Calculated properties

NaCa$_{3}$VO$_{6}$ [R-3c] / r²SCAN / largest spin moment on one atom: 0.000 μB
FeSe [P63/mmc], spins alternating (0001) planes / PBEsol (remark: doubtful) / largest spin moment on one atom: 0.000 μB